Simulation summary

orthorhombic Ca2PdPtSn4 (Amm2) was studied in r2SCAN meta-GGA, where its EFG asymmetry (Pd) equals 0.59, its Vzz at the Pt nucleus equals -7.48 ×10²¹ V/m² and its EFG asymmetry (Pt) equals 0.35.